Simulation summary

Crystal  Symmetry  Theory  Shear modulus [GPa]  Young's modulus [GPa]
rhombohedral ZnSc8Hf3Zr4N16  R-3m  r²SCAN  169  410
BaCaAlTaO6  F-43m  r²SCAN  106  266
Fe2CoRu  Fm-3m  r²SCAN  115  294
BeHfSe2  P63mc  r2SCAN+rVV10  59  149
cubic TiTaNb2  Fm-3m  r²SCAN  24  68
orthorhombic LaZn2  Imma  r²SCAN  19  51
orthorhombic ordered InGeSiAs0.2P0.8  Pmn21  r2SCAN+rVV10  45  113
tetragonal TiFeRhAl  P4/nmm  r²SCAN  137  339